Calculated properties

[rev-vdW-DF2//r2SCAN+rVV10] otherwise H-covered Si(001)-2×1, reaction SnCl2(g) → SnCl2* (addition to dangling bonds; the Sn atom bridges the two sites) at the two atoms of one dimer (bare Si and bare Si), 2.36 nm² cell (remark: not checked against measurements; one of the step's bonds has already formed): adsorption energy before reaction (negative if bound) = -1.34 eV